Computed values

SevenNet-l3i5 (machine-learned potential) predicts that intermetallic Mg2PtAg (P4/mmm) has a compression modulus of 96 GPa.
DFT-PBEsol gives sodium indium chloride (Na3InCl6) (R-3) an εs of 6.8.
RS-DDH gives CuSiO3 (Pmma) (+1% (001) biaxial strain, out-of-plane dimension fixed) (remark: not the ground state) a total magnetic moment per atom of 0.20 μ_B/atom.
Stillinger-Weber (force field) gives cadmium mercury zinc sulfide (CdHgZnS3) (Imm2) a Hill-averaged shear modulus GH of 28.13 GPa, an isotropic Young's modulus in the Voigt–Reuss–Hill (VRH) scheme of 74.64 GPa, a ν_VRH of 0.327, an isotropic aggregate VP of 4.384 km/s, an aggregate shear-wave velocity VS of 2.224 km/s and a Debye temperature from elastic wave velocities of 260.6 K.
HISS gives molybdenum phosphide (MoP) (P63/mmc) a lowest zone-center optical phonon frequency (negative if imaginary) of 126.0 cm^-1.
DFT (LDA) gives intermetallic TiMnRhPb (F-43m) a lowest zone-center optical phonon frequency (negative if imaginary) of 182.5 cm^-1.
PBEsol+DMFT predicts that iron silicide (FeSi2) (Fmmm) has a highest long-lived on-site d-electron moment in the paramagnetic (PM) phase of 0.576 μB, a max. d-shell μ_inst of 1.692 μB and a QP mass enhancement of 1.899.
PET-OMat-S (machine-learned potential) gives Na2AcYTeS3 (Pm) a heat of formation of -1.70 eV per atom.
DFT-PBEsol predicts that cobalt platinum silicide (Co3PtSi4) (R3) (with the lattice vectors of Co3NiSi4) has an electrical resistivity at 300 K of 31.5 uOhm cm.
DFT-PBEsol predicts that Al7P2Sb5 (R3m) has a computed energy gap of 0.24 eV.
HSE12 gives sodium lead sulfide (Na2Pb2S3) (C2/m) a computed direct band gap of 2.301 eV.
DFT-PBEsol gives BaSe2Te (Cc) an avg. NN distance at the Te site (2 neighbors) of 2.617 Å.
DFT-PBEsol gives RbLiTlSb (R3m) a lowest zone-center optical phonon frequency (negative if imaginary) of 55.50 cm^-1, an orientation-averaged phonon thermal conductivity at 300 K of 0.627 W m⁻¹ K⁻¹, a κL perpendicular to c at 300 K of 0.737 W m⁻¹ K⁻¹, a c-axis lattice thermal conductivity at 300 K of 0.408 W m⁻¹ K⁻¹ and an average lattice thermal conductivity of the isotopically pure crystal at 300 K of 0.633 W m⁻¹ K⁻¹.
DFT-r2SCAN predicts that GeSi6C (P3m1) (+1.5% (0001) biaxial strain, out-of-plane dimension fixed) has a density of states N(E) averaged over approximately EF ± 0.2 eV of 0.055 states/eV per atom, an energy relative to the unstrained structure of 5.986 meV/atom and an average in-plane stress (tensile positive) of 3.463 GPa.
RPA@r2SCAN predicts that cesium rubidium calcium hydride (CsRbCaH4) (I4mm) (remark: doubtful: it includes the strain energy of another functional's geometry) has a heat of formation of -0.44 eV per atom.
DFT-HSE06 predicts that L21 AlPd2Zr has an atomic volume of 16.5 A^3/atom.